Calculated properties

With hybrid DFT (HSE06), we obtain for Sc2TeSe (space group P4/mmm) an E_form of -1.42 eV atom⁻¹.
With WC, we obtain for LiMoPO (space group Pmma) (+2.4% biaxial strain in the (100) plane) a DOS within ~0.2 eV of EF of 0.656 states/eV per atom.
Calculations on NiPd5Si3 (space group I-4m2) (uniaxial strain ε = -1.5% along [100]) with DFT (PBEsol) yield a mean atomic volume of 14.6 Å^3/atom.
Calculations on Mn2HgS2Te (space group Imm2) with DFT (PBEsol) (remark: not the ground state) yield a mean atomic volume of 24.9 Å^3/atom.